Calculated properties

O at a vacancy trap site in Ag (metallic silver) (Fm-3m) (O in 4-fold Ag coordination) was studied in r2SCAN, where its shortest O-Ag distance equals 2.31 Å and its distance of O from the nearest ideal Ag site (a vacated one) equals 1.05 Å.